Crystal; Space group; System; Functional; Remark; Result
monoclinic HfO2; P21/c; La on Hf's site next to interstitial H, net spin 1 μB at charge -1 and 0 μB at charge -2, in a metastable form at charge -1; DD-r2SCAN; one charge is never the lowest (negative U); "transition level above valence band (-1/-2) 3.00 eV; transition level below conduction band (-1/-2) 3.58 eV"
the gas-phase reaction SiMe3(OMe) → SiMe2(OMe) + Me; -; -; r2SCAN-D4//PBE0-D3(BJ); -; bond dissociation enthalpy at 298 K 359.8 kJ/mol
chlorine incorporated in place of oxygen in the amorphous In2O3 network; -; at an O position whose bonds to In were 2.09, 2.14, 2.21 and 2.27 Å long before the defect was created; HISS; "a learned potential made the glass; not checked against measurements; one site in one model; a lower form of another sort isn't counted"; "reaction energy of filling the O vacancy (negative if favourable) (from ½Cl2, charge 0 when empty and +1 when filled, Fermi level at the conduction band minimum) -1.59 eV; reaction energy of filling the O vacancy (negative if favourable) (from ½Cl2, charge +2 when empty and +1 when filled, Fermi level at the conduction band minimum) -1.62 eV"
interstitial H in amorphous In-Zn oxide (In:Zn = 1:3); -; 153-atom sample no. 7; DD-PBE0; "a learned potential made the glass; not checked against measurements"; "transition level below conduction band (+1/-1, between each charge's most stable site, counting only the hydride at -1) -0.89 eV; transition level below conduction band (+1/-1, between each charge's most stable site) -0.67 eV"
gas-phase reaction Al(N(CH3)2)2(hfac) → Al(N(CH3)2)2 + hfac; -; hfac: hexafluoroacetylacetonate; CCSD(T)//PBE0-D3(BJ); not checked against measurements; reaction enthalpy at 298 K 566.2 kJ/mol
amorphous SiO2 slab bearing 4.1 OH per square nanometer of surface; -; loss peak (mostly the O-H stretch of hydrogen-bonded OH bonded to Si) in the infrared difference spectrum (after less before, reacting groups only, field normal to the surface, 20 cm-1 line width) of the step O-H* + (O)2HfCl2* → (O)3HfCl* + HCl (earlier: HfCl4 binds at O-H and loses Cl as HCl, then the grafted group loses Cl as HCl to another O-H), cell area 1.5 nm²; r2SCAN+rVV10; "such values missed their lab check in r2SCAN+rVV10; one small patch, and a learned potential made the glass; the product may have lower forms"; harmonic wavenumber 3611 cm-1
gas-phase reaction SiH3I → SiH3 + I; -; -; r2SCAN-D4//PBE0-D3(BJ); not checked against measurements; reaction enthalpy at 298 K 293.3 kJ/mol
clean (0001) surface of ruthenium; -; "isopropoxodimethylaluminium adsorbed on a full inhibitor layer of (dimethylamino)trimethylsilane (bound by SiMe3(NMe2) → SiC5H14N* + ½ H2; 1.9 per nm²), less one molecule per cell,, 1.57 nm² supercell, gas pressure 10 Pa"; transition-state theory on optB88-vdW//r2SCAN+rVV10; "not checked against measurements; with estimated vibrations"; log10 of the equilibrium fractional coverage by the intact molecule, ignoring reactions (250 °C) 0.0
Mo(110) with one threefold-site O atom per two top-layer Mo atoms (2×1 periodicity); -; "Si atom (in C3H9Si; bonded to 3 C, and to O of the surface) of reacted SiMe3(OEt) (split into C3H9Si (on O) and C2H5O (on Mo)), θ = 0.89 nm⁻²"; PBEsol ΔSCF on r2SCAN+rVV10 geometries; "not checked against measurements; other products may be lower"; core-level Si 2p3/2 binding-energy shift (relative to Si bonded to O and 3 C in gaseous SiMe3(OEt), after adding the adsorbate-free surface's work function) -0.02 eV
tantalum(III) nitride; P-6m2; WC-type phase, hydrostatically compressed to 8 GPa, then stretched along [2-1-10], other stresses kept at their preload values, stress and strain measured from the preloaded state; r2SCAN; -; "transverse strain (perpendicular to the load and to [0001], at 15% tensile strain) -4.2 %; transverse strain (perpendicular to the load and to [0001], at 17.5% tensile strain) -4.9 %; transverse strain (perpendicular to the load and to [0001], at 20% tensile strain) -5.8 %; transverse strain (perpendicular to the load and to [0001], at 22.5% tensile strain) -6.9 %; transverse strain (perpendicular to the load and to [0001], at 25% tensile strain) -8.2 %; transverse strain (perpendicular to the load and to [0001], at 26.2% tensile strain) -8.8 %"
wurtzite AlN doped with 16.7% Y on the cation sites; -; film orientation (0001), 0% biaxial strain, single quasi-random Al40Y8N48 supercell, mono-domain; PBEsol; not checked against measurements; "elastic constant C11 298 GPa; elastic constant C12 136 GPa; elastic constant C13 117 GPa; elastic constant C33 265 GPa; elastic constant C44 89 GPa"
amorphous In-Ga oxide (In:Ga = 1:1); -; "O atom (bonded to 3 In; to 3 In and 1 Ga without the defect; 3.04 Å from the defect) at an O vacancy holding one H (charge -1; as H on metal; the missing O was bonded to 4 In; nearest metals In at 2.1 Å, In at 2.3 Å, In at 2.3 Å, In at 2.6 Å and Ga at 3.1 Å)"; r2SCAN; "not checked against measurements; a learned potential made the glass; it may ionize in a larger cell; metals trap two of the electrons, and in HSE06 such forms are almost never as stable as charge +1; without the cell's charged background, about 0.2 eV higher per unit of positive charge; with the core hole its sign may differ"; "initial-state O 1s binding-energy shift (relative to its element's mean in the defect-free film) -0.15 eV; initial-state O 1s binding-energy shift (relative to the same atom without the defect) 0.01 eV"
gas-phase negative ion formation via e⁻ + MnO2 → MnO + O⁻; -; -; r2SCAN-D4//ωB97X-D3(BJ); not checked against measurements; thermochemical threshold energy at 0 K 3.19 eV
β-Si3N4(0001) surface terminated with 6.0 NH2 and 6.0 NH per nm²; -; band of the antisymmetric N-H stretch of weakly hydrogen-bonded NH2 bonded to Si (one mode per cell) at the reacting site before the step N-H* + SiH2I2 → N-SiH2I* + HI, cell area 1.5 nm²; r2SCAN+rVV10; such values missed their lab check in r2SCAN+rVV10; "harmonic wavenumber 3601 cm-1; harmonic wavenumber with D in place of H 2654 cm-1"
O-site N dopant in low-density a-InGaZnO4 (5.53 g/cc); -; O site with d(O–Zn) = 1.96 Å and d(O–In) = 2.05, 2.07 Å in the defect-free cell; DD-PBE0; "a learned potential made the glass; not checked against measurements, and a related check on crystals missed; one site in one model"; "reaction energy of filling the O vacancy (negative if favourable) (from ½N2, charge 0 when empty and -1 when filled, Fermi level at the conduction band minimum) 0.06 eV; reaction energy of filling the O vacancy (negative if favourable) (from ½N2, charge +2 when empty and -1 when filled, Fermi level at the conduction band minimum) -1.82 eV"
bare α-Al2O3(0001); -; "surface Al atom (bonded to 3 O, and to C of the adsorbate; 0.2 Å above the adsorbate-free surface's top heavy atom) beside intact adsorbed GaEt3, coverage 0.73 per nm²"; HSE06 ΔSCF on r2SCAN+rVV10 geometries; "its lab check passed, but had no case like this; at best metastable, as a reacted form is lower"; core-level Al 2p3/2 binding-energy shift (relative to the substrate's own line) 0.39 eV